compound & symmetry & theory & energy of formation [eV/atom] \\
\hline
Na2Cd(CO3)2 & R-3 & HSE06+D3 & -1.66 \\
In$_{3}$AlSe$_{5}$S & P1, #1 & r²SCAN+rVV10 & -0.76 \\
Li$_{6}$Zr$_{4}$S$_{11}$ & C2/m, #12 & DFT-r2SCAN & -1.72 \\
BaCaNH & P6$_{3}$mc, #186 & r²SCAN+rVV10 & -0.82 \\
LiCdIn & P$\bar{6}$m2, #187 & DFT-r2SCAN & -0.22 \\
YbSi$_{2}$ & P6/mmm, #191 & DFT-r2SCAN & -0.53 \\
CsHBr$_{2}$ & R$\bar{3}$m, #166 & DFT-r2SCAN & -1.14 \\
ScAuSi & P$\bar{6}$m2, #187 & r²SCAN+rVV10 & -0.81 \\
Sn$_{2}$I$_{3}$Br & P2$_{1}$/m, #11 & r²SCAN+rVV10 & -0.58 \\
ZrICl3 & Pc & HSE06+D3 & -1.76 \\
Cs$_{2}$SnICl$_{3}$ & Cmc2$_{1}$, #36 & r²SCAN+rVV10 & -1.73 \\
SrTi$_{3}$Sn$_{5}$ & P6/mmm, #191 & DFT-r2SCAN & -0.38 \\